First-principles data

r2SCAN on HSE06 geometries predicts that interstitial Na adjacent to a S-for-O substitution (Naᵢ–S_O) in alpha-quartz silica (P3₂21, #154) (spin-1/2 center with charge 0 and roughly C1 symmetry) has a net spin on all the Na atoms of 0.00 electrons, a net spin on all the O atoms of 0.34 electrons, a net spin on all the S atoms of 0.03 electrons and a net spin on all the Si atoms of 0.63 electrons.
r2SCAN on HSE06 geometries gives Pt on Si's site next to interstitial Na in diamond cubic Si (Fd-3m) (charge 0, spin 1/2, about C1 symmetry) (remark: the ground state is unsure) a net spin on all the Na atoms of 0.01 electrons, a net spin on all the Pt atoms of 0.20 electrons and a net spin on all the Si atoms of 0.80 electrons.